gaseous SiBr(OMe)3⁺, doublet, cation of: bromotrimethoxysilane / ωB97X-D3(BJ) / max. bond angle O-Si-O: 117 degrees
gaseous SiI(OMe)3⁻, doublet, anion of: iodotrimethoxysilane / ωB97X-D3(BJ) (remark: the ion is at best metastable) / max. bond angle O-Si-O: 105 degrees